Computed values

Ca2NbIr4Ge3 [P-4m2] was studied in DFT-r2SCAN, where its DOS at the Fermi level equals 0.67 per eV per atom.
Hf3CTe [Cmcm] was studied in DFT-r2SCAN, where its DOS at the Fermi level equals 0.26 per eV per atom.
Within r2SCAN+U, Mn4O7F [P1] is found to have a DOS at the Fermi level of 0.031 per eV per atom.
Within DFT-r2SCAN, Ba2InIrO6 [Fm-3m] is found to have a DOS at the Fermi level of 0.41 per eV per atom.
CsK3Na8 [P3m1] was studied in DFT-r2SCAN, where its DOS at the Fermi level equals 0.56 per eV per atom.
Within DFT-r2SCAN, BaPd2AuP [P4/nmm] is found to have a DOS at the Fermi level of 0.58 per eV per atom.
Within DFT-r2SCAN, Sr2AuZn [P21/m] is found to have a DOS at the Fermi level of 0.63 per eV per atom.
Within DFT-r2SCAN, VCrNiIr [Pmmm] is found to have a DOS at the Fermi level of 0.79 per eV per atom.
Zr2PdGa [P4/mmm] was studied in DFT-r2SCAN, where its DOS at the Fermi level equals 0.89 per eV per atom.
ordered Ga0.7Al0.3 [C2/m] was studied in DFT-r2SCAN, where its DOS at the Fermi level equals 0.36 per eV per atom.
Pd4AuIn3 [P4/mmm] was studied in DFT-r2SCAN, where its DOS at the Fermi level equals 0.35 per eV per atom.
Within DFT-r2SCAN, Ni3Pt2 [I4/mmm] is found to have a DOS at the Fermi level of 1.07 per eV per atom.
Within DFT-r2SCAN, Ti5Te [Cmmm] is found to have a DOS at the Fermi level of 0.75 per eV per atom.
Ca4MgIn3 [R-3m] was studied in DFT-r2SCAN, where its DOS at the Fermi level equals 0.44 per eV per atom.
Within DFT-r2SCAN, VNiZn [Pmmn] is found to have a DOS at the Fermi level of 0.63 per eV per atom.
MnNi4Sn [C2/m] was studied in DFT-r2SCAN, where its DOS at the Fermi level equals 0.51 per eV per atom.
Y6SbAs3P2 [C2/m] was studied in DFT-r2SCAN, where its DOS at the Fermi level equals 0.089 per eV per atom.
Within DFT-r2SCAN, La2Rh4PtSn3 [P-4m2] is found to have a DOS at the Fermi level of 0.59 per eV per atom.
Y4Cu2AgAl [R-3m] was studied in DFT-r2SCAN, where its DOS at the Fermi level equals 0.65 per eV per atom.
Within DFT-r2SCAN, Tl2Cu2CrSe4 [C2/m] is found to have a DOS at the Fermi level of 0.36 per eV per atom.
Within DFT-r2SCAN, InGa6Sn [Amm2] is found to have a DOS at the Fermi level of 0.39 per eV per atom.
Within DFT-r2SCAN, SrAg3Au [Cmcm] is found to have a DOS at the Fermi level of 0.40 per eV per atom.
NiVTe [P-3m1] was studied in r2SCAN+rVV10, where its DOS at the Fermi level equals 0.74 per eV per atom.
Within DFT-r2SCAN, CaLaPd5Sb2 [P4/mmm] is found to have a DOS at the Fermi level of 0.22 per eV per atom.
ScTe3 [P21/m] was studied in r2SCAN+rVV10, where its DOS at the Fermi level equals 0.29 per eV per atom.
Within DFT-r2SCAN, YU3P4 [Cmmm] is found to have a DOS at the Fermi level of 0.67 per eV per atom.
Ba4In5Bi6 [Cmc21] was studied in r2SCAN+rVV10, where its DOS at the Fermi level equals 0.33 per eV per atom.
NdIrSi3 [I4mm] was studied in DFT-r2SCAN, where its DOS at the Fermi level equals 0.27 per eV per atom.
Within DFT-r2SCAN, LiEuCo4P4 [P4/mmm] is found to have a DOS at the Fermi level of 0.59 per eV per atom.
Within DFT-r2SCAN, Hf4BiSbAs2 [P-6m2] is found to have a DOS at the Fermi level of 0.24 per eV per atom.
MoCrB [Pmma] was studied in DFT-r2SCAN, where its DOS at the Fermi level equals 0.44 per eV per atom.
Within DFT-r2SCAN, LaRhIrGe2 [I-4m2] is found to have a DOS at the Fermi level of 0.36 per eV per atom.